{"compound": "an O vacancy with added 2 H near the interface of amorphous Al2O3 on amorphous InGa3Zn2O8", "system": "0.4 Å into the amorphous Al2O3 from interface 2", "method": "HISS", "remark": "one site in one model; the passivant doesn't stay bonded at the defect; includes a wider rearrangement of the stack; an unsure charge correction; the same calculation in HSE06 missed its lab check", "transition level above valence band of amorphous InGa3Zn2O8 (+4/+2) [eV]": 3.40}
{"compound": "missing O atom with 2 H atoms added, near the boundary of amorphous HfO2 on amorphous InGa3Zn2O8", "system": "0.1 angstroms inside the HfO2 (amorphous) from interface 2", "method": "hybrid DFT (HSE06)", "remark": "one site in one model; one charge is only metastable; the glass itself may hold the carrier; includes a wider rearrangement of the stack; this method missed its lab check", "transition level above valence band of amorphous InGa3Zn2O8 (+2/0) [eV]": 3.60}